Calculated properties

compound & space group & system & method & remark & result \\
\hline
Ga_Ni defect 4.3 Å beneath the Al-terminated (100) surface of NiAl & - & - & RPBE on rescaled rev-vdW-DF2 geometries & the same calculation in rev-vdW-DF2 missed its lab check on pure metals; the clean slab may be magnetic; run without spin, though it may be magnetic & ΔE for host + GaH3(g) → host with Ga replacing one Ni + 3/2 H2(g) + Ni(s, ferromagnetic) 0.76 eV \\
3C-SiC & F-43m & Cu on Si's site, net spin 3 μB at charge 0 and 2 μB at charge -1 & r²SCAN & the spin is unsure; such values missed their lab check & photoluminescence linewidth at 0 K for recombination of a conduction-band electron with the defect in charge state 0 0.31 eV; PL FWHM (0 K, hole capture, initial charge -1) 0.31 eV \\
α-AlF3(01-12) with one added AlF3 unit & - & reaction Al* + PEt3(g) → Al(PEt3)* at the added Al atom (originally bonded to 5 F), 1.92 nm² cell & HSE06-D3(BJ)//r2SCAN+rVV10 & not checked against measurements; a state may be metastable & reaction energy of the ligand's uptake -1.19 eV \\
Mo3Al & Pm-3n & W diffusion by exchange with a vacancy, substitutional on the Mo site, paired with V_Mo & r²SCAN & not checked against measurements; activation energies built on it missed their lab check & energy barrier for migration parallel to [100] 3.53 eV; upper bound on the migration barrier for three-dimensional diffusion 3.70 eV; peak energy of the highest impurity–vacancy exchange step, measured from the most strongly bound impurity–vacancy pair 3.53 eV \\
Mo & Im-3m & interstitial I, most stable site, I next to 9 Mo, host Mo displaced off the lattice sites, I taken from I2 gas & PBEsol on rescaled r2SCAN geometries & not checked against measurements; the small cell strains the interstitial, raising its energy & dissolution energy neglecting zero-point vibrations 10.29 eV; ΔE_sol (with r2SCAN ZPE correction) 10.33 eV \\
amorphous In-Ga-Zn oxide (In:Ga:Zn = 1:4:1) & - & O atom (bonded to 1 In and 2 Ga; 3.92 Å from the defect) at an O vacancy holding one H (charge +1; as H on metal; the missing O was bonded to 1 In and 3 Ga; nearest metals Ga at 1.9 Å, Ga at 2.1 Å, Ga at 2.5 Å, In at 2.5 Å and Ga at 3.2 Å) & r²SCAN & not checked against measurements; a learned potential made the glass; without the cell's charged background, about 0.2 eV higher per unit of positive charge; with the core hole its sign may differ & initial-state O 1s core-level binding energy shift relative to the O average in the defect-free film -0.33 eV; O 1s binding energy shift in the initial-state approximation, relative to the same atom without the defect 0.29 eV \\
polar orthorhombic (Pca21) Hf0.5Zr0.5O2 with La on 6.25% of the cation sites, Ce on 3.12% of the cation sites and compensating vacancies on 1.56% of the O sites & - & stress-free, one quasi-random Zr15Hf14La2CeO63 cell, lowest unconstrained path found for polarization reversal in 32 formula units & HSE06 on r2SCAN+rVV10 geometries & not checked against measurements & switching barrier Eb 33.9 meV per formula unit \\
gaseous HfCp2(NH2)2 & - & name: diamidobis(cyclopentadienyl)hafnium & G0W0@ωB97X-D3(BJ)//ωB97X-D3(BJ) & not checked against measurements & ionization energy of occupied level 7, counted from the highest, degenerate levels grouped 12.8 eV; ionization energy of occupied level 8, counted from the highest, degenerate levels grouped 13.1 eV; ionization energy of occupied level 9, counted from the highest, degenerate levels grouped 13.7 eV; ionization energy of occupied level 10, counted from the highest, degenerate levels grouped 14.0 eV; ionization energy of occupied level 11, counted from the highest, degenerate levels grouped 15.0 eV; ionization energy of occupied level 12, counted from the highest, degenerate levels grouped 17.5 eV \\
Ir(100) surface reaction (MeCp)* + O* → cyclo[C(CH2)CHCHCHCH]* + OH* & - & - & rev-vdW-DF2 & the barrier may be too low, as DFT didn't follow the whole path & r(C···H) of the scissile bond in the transition structure 1.35 angstrom; TS H···O distance (bond formation) 1.20 angstrom; modulus of the imaginary harmonic frequency of the transition structure on a rigid slab 1002 cm⁻¹; total net Bader charge of the adsorbed species in the TS geometry -0.71 e; ZPE(TS) − ZPE(reactant state) -0.12 eV \\
vapor-phase conversion of SiH3N(CH3)2 and CF3 into SiH2N(CH3)2 and CHF3 by an abstraction mechanism & - & - & transition-state theory with Eckart tunneling on PBE0-D3(BJ)//ωB97X-D3(BJ) & - & log₁₀[k∞(100 °C)/(cm³ molec⁻¹ s⁻¹)] -14.1; log₁₀[k∞(200 °C)/(cm³ molec⁻¹ s⁻¹)] -14.0; log₁₀[k∞(300 °C)/(cm³ molec⁻¹ s⁻¹)] -14.0; log₁₀[k∞(400 °C)/(cm³ molec⁻¹ s⁻¹)] -13.9 \\
wurtzite zinc oxide & P63mc & Ru(Zn) center, net magnetization 5 μB (q = +1), 4 μB (q = 0) & HISS & - & configuration coordinate displacement ΔQ for the +1/0 transition 1.43 amu^½ Å; peak atomic displacement for the +1/0 charge-state pair 0.12 angstrom \\
F migration along the N-terminated Cu(111)/TiN(111) coincidence interface & - & periodic interface cell with 4:3 surface cells, 30° between the lattices, TiN strain -2.4% × -2.4% & PBEsol & the same calculation in r2SCAN missed its lab check; an idealized interface; some host atoms leave their sites in the lowest form & ΔE(F_i) relative to the most stable F state there 1.22 eV \\
Si(111) with adsorbed H covering the rest of the surface & - & band of the Si-Si stretch of SiH bonded to two Cl and Si (mixed with the symmetric Si-Cl stretch of Cl bonded to Si; motion of the slab's own bonds; one mode per cell) at the reacting site after the step SiH2Cl2(g) → SiHCl2* + H* (at two neighbouring top atoms (bare Si and bare Si)), in-plane cell area of 1.2 nm² & PBEsol & not checked against measurements; the product may have lower forms; less sure, as it couples to atoms that were held & IIR per cell (E ⊥ surface) 2.0 km/mol \\
the gas-phase protolysis Cu(dmap)2 + CH3CH(CH3)OH → Cu(CH3CH(CH3)O)(dmap) + Hdmap & - & Hdmap: 1-dimethylamino-2-propanol, dmap: 1-dimethylamino-2-propoxide & PBE0-D3(BJ)//ωB97X-D3(BJ) & the same calculation in ωB97M-V missed its lab check on activation energies; the saddle lies below the separated products & activation enthalpy ΔH‡ at 298 K for the doublet pathway from isolated reactants -13.5 kJ/mol \\
transition state of the gas-phase protolysis Pt(MeCp)(CH3)2Cl + HCl → Pt(MeCp)(CH3)Cl2 + CH4 & - & step 1 of the 2-step path with 2S+1 = 1 & ωB97X-D3(BJ) & - & distance between the H and C atoms that become bonded in the reaction 1.29 angstrom; H–C Mayer BO (bond made in the reaction) 0.48 \\
aqueous conversion of [Fe(C6H5O2)(H2O)4]⁺ (octahedral, quintet, ligand bound by 1 phenolic O and 1 phenolic OH, protonated at coordinated phenolic O) to [Fe(C6H5O2)(H2O)5]⁺ (octahedral, quintet, ligand bound by 1 phenolic O, protonated at phenolic O) & - & balanced by liquid water; ligand, in any protonation state: catecholate & PBE0-D3(BJ)/SMD//B3LYP-D4 with no outer waters & not checked against measurements & ΔG°(25 °C) 8.1 kJ/mol \\
MgZn7Se8 & F-43m & Be(Zn) center, ordered-alloy host, Wyckoff position 24g, coordinated by 4 Se atoms (mean bond length 2.46 Å) & DD-RSH-CAM & - & only stable charge state q 0.00 e \\
reactant complex of the gas-phase protolysis Mo((CH3)3CN)2(N(CH3)2)2 + CH3CH(CH3)OH → Mo(CH3CH(CH3)O)((CH3)3CN)2(N(CH3)2) + HN(CH3)2 & - & total electron spin 0 & ωB97X-D3(BJ) & - & S − ΣS(free reactants) at 298 K, 1 bar -193.2 J/(mol K); q_Hirshfeld (first reactant fragment) 0.06 e \\
amorphous SiO2 terminated with free OH groups at 1.4 per nm² & - & etch step (*O)3SiF + HF(g) → (*O)2SiF2 + *OH (HF breaking the Si-O back bond, with a neighbouring group of the surface as the proton's relay), Si site with initial bond lengths Si-F 1.58 Å and Si-O 1.63, 1.63, 1.65 Å, breaking the 1.63 Å bond, 1.45 nm² cell & HSE06-D3(BJ)//r2SCAN+rVV10 & r2SCAN+rVV10 missed its lab check on barriers; one patch of a glass that a learned potential made; one site of one small amorphous model; other bonds change too; the surface is metastable, as it has a lower form & E_act (adsorbed reactants → TS) 1.76 eV; relative TS energy (separated reactants = 0) 1.18 eV; reverse barrier 2.42 eV \\
H-terminated diamond(100)-(2×1), one H per dimer atom & - & etch step (*C)2(*CH)CH + CH3(g) → (*C)2(*CH)C• + CH4(g) (CH3• taking H), simulation cell of 1.01 nm² & transition-state theory on HSE06-D3(BJ)//r2SCAN+rVV10 with a CCSD(T) cluster correction & this method missed its lab check on barriers; semilocal DFT tends to lower or remove radicals' barriers & log10 reaction rate (s⁻¹ per free site, from gas, 1 Torr, 25 °C) -4.8; log10 reaction rate (s⁻¹ per free site, from gas, 1 Torr, 250 °C) -1.2; log10 reaction rate (s⁻¹ per free site, from gas, 1 Torr, 600 °C) 1.0; log10 k (k in s⁻¹, reaction from the adsorbed state, 25 °C) 1.2 \\
the second transition state in the aqueous cleavage of the Ti-O bond of Ti(OH)3-OTi(OH)3 (a cluster model of TiO2) by HF2⁻ with NH4⁺ & - & 3 further explicit waters, etchant at 1 mol/L, its parts already together, a path on which the metal first binds the new group; at this point: Ti-F forms & ωB97M-V/SMD//B3LYP-D4 & - & Ti-O Wiberg bond order (bond to the leaving group) 0.70 \\
pristine Al(111) & - & ordered monolayer of the thiol C4H10S (R-SH → RS* + ½ H2, R = butyl), molecular coverage 4.84 nm⁻², 1 per periodic cell & rev-vdW-DF2 & this kind of calculation missed its lab check & monolayer thickness d between the uppermost atoms of the uncoated substrate and of the molecules, neglecting H 6.4 angstrom \\
MgZn3Se4 & P-43m & Ba(Zn) center, ordered compound, μi set to the pure elements & r2SCAN with HSE06 band edges & not converged with the cell's size; not checked against measurements & E_form (EF at midgap) -1.10 eV; most stable charge state with the Fermi level at midgap 0.00 e \\
ferroelectric lithium tantalate & R3c & Cd(Li) center & DD-RSH-CAM & - & shortest Cd–O bond length, q = +1 2.15 angstrom; displacement of Cd from the lattice site in charge state +1 0.24 angstrom; shortest Cd–O bond length, q = 0 2.15 angstrom; displacement of Cd from the lattice site in charge state 0 0.21 angstrom \\
initially bare monoclinic HfO2(-111), after adding 10.7 HCl per nm² & - & one impact of a neutral 25 eV Ar atom, projectile launched perpendicular to the surface, aimed to miss chlorine 1.4 Å deep by 1.65 Å and hydrogen 4.0 Å deep by 0.67 Å, 0 K substrate, depths taken from the highest host atom, negative above it & r2SCAN molecular dynamics & one trajectory, not a mean & projectile depth in the 1.2 fs snapshot -4.71 angstrom; projectile depth in the 7.1 fs snapshot -4.06 angstrom; projectile depth in the 13 fs snapshot -3.41 angstrom; projectile depth in the 18.9 fs snapshot -2.76 angstrom; projectile depth in the 24.9 fs snapshot -2.11 angstrom; projectile depth in the 30.9 fs snapshot -1.46 angstrom \\
amorphous Ga2O3 & - & O atom (neighbours Ga at 1.78 Å (which has 4 O), Ga at 1.86 Å (4 O), Ga at 2.10 Å (5 O); 2.37 Å from the defect) at an O vacancy holding one H (charge +1; as H on metal; the missing O was bonded to 3 Ga; nearest metals Ga at 1.9 Å, Ga at 2.2 Å, Ga at 2.2 Å, Ga at 3.2 Å and Ga at 3.4 Å) & r²SCAN & not checked against measurements; a learned potential made the glass; without the cell's charged background, about 0.2 eV higher per unit of positive charge; with the core hole its sign may differ & initial-state O 1s core-level binding energy shift relative to the O average in the defect-free film 0.30 eV; O 1s binding energy shift in the initial-state approximation, relative to the same atom without the defect 0.68 eV \\
β-silicon nitride & - & Os(Si) center, charge -1, spin 1/2, about Cs symmetry, nucleus: Os with 5 N at 1.89 to 2.46 Å, part of the defect and with the most spin & HSE06 & transition-metal guests' couplings missed their lab check; the orbital term is left out, and may be large; the isotropic part lacks core polarization; in a test radical the isotropic part was over 25% off the all-electron value & dipolar hyperfine coupling constant T of ¹⁸⁹Os (A∥ = A_iso + 2T) 80.9 MHz \\
amorphous In-Ga-O with In:Ga = 3:1 & - & O atom (bonded to 4 In at 2.08 to 2.31 Å), pristine structure from quench run 5 & r²SCAN & such values missed their lab check; a learned potential made the glass & electric quadrupole coupling constant C_Q of the O-17 nucleus -1.51 MHz; quadrupolar asymmetry parameter ηQ 0.82 \\
amorphous Ga-Zn-O with Ga:Zn = 2:1 & - & O atom (bonded to 1 Ga and 3 Zn; 3.45 Å from the defect) at an O vacancy with one H 3.0 Å away (charge -1; as H on metal; the missing O was bonded to 2 Ga and 2 Zn; the metals nearest to the vacant site are Ga at 1.1 Å, Ga at 1.7 Å, Zn at 2.5 Å, Ga at 3.2 Å and Zn at 3.4 Å) & HSE06 on r2SCAN geometries & such values missed their lab check; a learned potential made the glass; metals trap two of the electrons; includes a lasting rearrangement of the glass; the sign means little, as η is near 1 & electric quadrupole coupling constant C_Q of the O-17 nucleus 3.79 MHz \\
Ti on Ga's site with added H near the interface of amorphous Al2O3 on β-Ga2O3(-201) & - & 2.3 Å inside β-phase Ga2O3 from interface #1 & HISS & one site in one model; its depth differs with its charge; not checked against measurements & binding energy of H relative to a free H atom (positive if bound), charge state +1 before and after binding 2.38 eV; binding energy of H relative to a free H atom (positive if bound), charge state 0 before and after binding 0.10 eV; binding energy (positive if bound) relative to a free H atom (Fermi level at the VBM of β-Ga2O3) 5.95 eV; binding energy (positive if bound) relative to a free H atom (Fermi level at mid-gap of β-Ga2O3) 3.28 eV; binding energy (positive if bound) relative to a free H atom (Fermi level at the CBM of β-Ga2O3) 1.14 eV \\
amorphous InGaZnO_x (In/Ga/Zn molar ratio 1/1/4) & - & O atom (bonded to 1 In and 3 Zn at 1.91 to 2.25 Å), pristine structure from quench run 5 & HSE06 on r2SCAN geometries & such values missed their lab check; a learned potential made the glass & electric quadrupole coupling constant C_Q of the O-17 nucleus 3.93 MHz \\
reaction 3 Al(CH3CH(CH2)CH3)3(g) + Ni(CO)4(g) → NiAl3(s) + 9 CH3C(CH2)CH3(g) + 4 CO(g) + 9/2 H2(g) & - & - & RPBE//rev-vdW-DF2 & this method missed its lab check, putting depositions too far uphill & ΔE_rxn (electronic) 5.20 eV; Gibbs free energy change at 200 °C for gaseous reactants and products each at 1 bar -5.56 eV; Gibbs free energy change at 300 °C for gaseous reactants and products each at 1 bar -7.49 eV; Gibbs free energy change at 400 °C for gaseous reactants and products each at 1 bar -9.42 eV \\